{"formula": "Y-substituted wurtzite ZnO (cation-site fraction 12.5%) with compensating cation vacancies (cation-site fraction 6.25%)", "case": "stress-free, one quasi-random Zn39Y6O48 cell, single domain", "xc": "GGA-PBEsol", "remark": "the same calculation in r2SCAN+rVV10 missed its lab check", "piezoelectric strain constant d33 [pm/V]": 13.9, "piezoelectric strain constant d31 [pm/V]": -5.8, "piezoelectric strain constant d15 [pm/V]": -12.1, "d33,f (clamped film, along c) [pm/V]": 8.59}
{"formula": "polar o-Hf0.5Zr0.5O2 co-doped with cation-site La (6.25%) and anion-site Cl (3.12%)", "case": "stress-free, one quasi-random Hf15Zr15La2O62Cl2 cell, single domain, axis 1 the long one and 3 along the polarization as counted from fluorite", "xc": "GGA-PBEsol", "remark": "not checked against measurements", "piezoelectric strain constant d33 [pm/V]": -2.7, "piezoelectric strain constant d31 [pm/V]": -2.4, "piezoelectric strain constant d32 [pm/V]": -3.1, "piezoelectric strain constant d15 [pm/V]": -2.7, "piezoelectric strain constant d24 [pm/V]": 8.9, "d33,f (clamped film, along c) [pm/V]": -4.51}